According to r2SCAN, Fe2Pd5V [Pbam] has a V atomic magnetic moment μ(V) of -2.07 Bohr magnetons and a Fe atomic magnetic moment μ(Fe) of 3.37 Bohr magnetons.